Formula & Space group & Case & Method & Result \\
\hline
rhombohedral Sc$_{4}$S & R-3m & at 1 GPa & r²SCAN & unit-cell edge length a 3.417 Å; cell parameter along the c axis 33.35 Å; D$_{calc}$ 3.129 g/cc; average nearest-neighbour interatomic distance 2.843 Å; shortest center-to-vertex distance in the Sc coordination polyhedron 2.544 Å; longest center-to-vertex distance in the Sc coordination polyhedron 3.417 Å \\
rubidium potassium lanthanum bromide RbK₂LaBr₆ & R3 & ε_biax = -1% in the (0001) plane & r²SCAN & unit-cell edge length a 8.135 Å; cell parameter along the c axis 21.74 Å; D$_{calc}$ 3.127 g/cc; average nearest-neighbour interatomic distance 3.057 Å; shortest center-to-vertex distance in the Rb coordination polyhedron 3.351 Å; longest center-to-vertex distance in the Rb coordination polyhedron 3.490 Å \\
InGa2Al2As5 & I-4m2 & - & HSE06 & unit-cell edge length a 4.076 Å; cell parameter along the c axis 28.87 Å; D$_{calc}$ 4.727 g/cc; average nearest-neighbour interatomic distance 2.483 Å \\
Ni2GeSi & Pmc21 & - & r²SCAN & unit-cell edge length a 3.371 Å; b-axis length 5.709 Å; cell parameter along the c axis 5.235 Å; D$_{calc}$ 7.189 g/cc; average nearest-neighbour interatomic distance 2.292 Å \\
orthorhombic Au$_{3}$Zn$_{2}$Al & Cmmm & at 7.5 GPa & r²SCAN & unit-cell edge length a 4.417 Å; b-axis length 13.25 Å; cell parameter along the c axis 3.074 Å; D$_{calc}$ 13.82 g/cc; average nearest-neighbour interatomic distance 2.672 Å; shortest center-to-vertex distance in the Au coordination polyhedron 2.653 Å \\
rhombohedral Ba$_{2}$AgCu & R3m & -3% biaxial strain in the (11-20) plane & r²SCAN & unit-cell edge length a 4.558 Å; cell parameter along the c axis 24.37 Å; D$_{calc}$ 4.945 g/cc; average nearest-neighbour interatomic distance 2.967 Å; shortest center-to-vertex distance in the Ba coordination polyhedron 3.300 Å; longest center-to-vertex distance in the Ba coordination polyhedron 3.440 Å \\
orthorhombic CaPd$_{2}$AsP$_{3}$ & Imm2 & +1.2% biaxial strain in the (001) plane & r²SCAN & unit-cell edge length a 5.521 Å; b-axis length 7.151 Å; cell parameter along the c axis 7.149 Å; D$_{calc}$ 4.951 g/cc; average nearest-neighbour interatomic distance 2.385 Å; shortest center-to-vertex distance in the Pd coordination polyhedron 2.368 Å \\
tetragonal AgNi$_{2}$AlO$_{4}$ & I-42m & +1.2% biaxial strain in the (110) plane & r²SCAN & unit-cell edge length a 4.861 Å; cell parameter along the c axis 7.891 Å; D$_{calc}$ 5.636 g/cc; average nearest-neighbour interatomic distance 1.871 Å; shortest center-to-vertex distance in the Ag coordination polyhedron 2.305 Å; longest center-to-vertex distance in the Ag coordination polyhedron 2.330 Å \\
tetragonal ordered Sn$_{0.5}$Ge$_{0.25}$Si$_{0.25}$ & P-4m2 & at 2 GPa & r²SCAN & unit-cell edge length a 4.252 Å; cell parameter along the c axis 5.990 Å; D$_{calc}$ 5.185 g/cc; average nearest-neighbour interatomic distance 2.593 Å; shortest center-to-vertex distance in the Ge coordination polyhedron 2.615 Å; longest center-to-vertex distance in the Ge coordination polyhedron 2.615 Å \\
MgHg3S4 & P3m1 & - & HSE06 & unit-cell edge length a 4.152 Å; cell parameter along the c axis 13.48 Å; D$_{calc}$ 6.225 g/cc; average nearest-neighbour interatomic distance 2.523 Å; shortest center-to-vertex distance in the Mg coordination polyhedron 2.462 Å; longest center-to-vertex distance in the Mg coordination polyhedron 2.492 Å \\
cubic ordered Ge$_{0.5}$Si$_{2.5}$N$_{4}$ & F-43m & at 2 GPa & r²SCAN & unit-cell edge length a 7.793 Å; D$_{calc}$ 4.563 g/cc; average nearest-neighbour interatomic distance 1.828 Å; shortest center-to-vertex distance in the Ge coordination polyhedron 1.841 Å; longest center-to-vertex distance in the Ge coordination polyhedron 1.841 Å; relative volume variation -0.641 % \\
La2Rh4NiPdB2 & I4/mmm & - & r²SCAN & unit-cell edge length a 6.034 Å; cell parameter along the c axis 8.400 Å; D$_{calc}$ 9.514 g/cc; average nearest-neighbour interatomic distance 2.274 Å \\
orthorhombic Rb$_{2}$NbSeBr$_{3}$Cl$_{2}$ & Fmm2 & - & r²SCAN & unit-cell edge length a 10.18 Å; b-axis length 10.47 Å; cell parameter along the c axis 10.75 Å; D$_{calc}$ 3.786 g/cc; average nearest-neighbour interatomic distance 2.750 Å \\
orthorhombic InAl$_{3}$PAs$_{3}$ & Pmm2 & -3% uniaxial strain along [010] & r²SCAN & unit-cell edge length a 4.053 Å; b-axis length 3.929 Å; cell parameter along the c axis 11.64 Å; D$_{calc}$ 4.047 g/cc; average nearest-neighbour interatomic distance 2.441 Å; shortest center-to-vertex distance in the As coordination polyhedron 2.430 Å \\
monoclinic Y$_{4}$In$_{3}$GaSe$_{2}$ & Pm & +2.4% uniaxial strain along [010] & r²SCAN & unit-cell edge length a 7.488 Å; b-axis length 4.443 Å; cell parameter along the c axis 7.980 Å; D$_{calc}$ 6.089 g/cc; average nearest-neighbour interatomic distance 2.833 Å; shortest center-to-vertex distance in the In coordination polyhedron 2.611 Å \\
monoclinic Ag$_{2}$CdSnSTe$_{3}$ & Cm & -1% uniaxial strain along [010] & r²SCAN & unit-cell edge length a 8.781 Å; b-axis length 8.880 Å; cell parameter along the c axis 7.725 Å; D$_{calc}$ 5.730 g/cc; average nearest-neighbour interatomic distance 2.616 Å; shortest center-to-vertex distance in the S coordination polyhedron 2.468 Å \\